First-principles data

Compound & Case & Theory & Remark & Initial-state Zn 1s binding-energy shift (relative to its element's mean in the defect-free film) [eV] & Initial-state Zn 1s binding-energy shift (relative to the same atom without the defect) [eV] \\
\hline
a-InGaZnO4 at a low density of 5.24 g/cm³ & Zn atom (with a share of the trapped electrons; neighbours O at 1.92 and 1.94 Å; nearest metal Ga at 2.55 Å; 1.4 Å from the defect) at an O vacancy (charge 0; the missing O was bonded to 1 Ga and 2 Zn; nearest metals Zn at 1.4 Å, Zn at 1.6 Å, Ga at 1.6 Å, Zn at 3.5 Å and Ga at 3.6 Å) & DFT-r2SCAN & not checked against measurements; a learned potential made the glass; with the core hole its sign may differ & 1.01 & 1.09 \\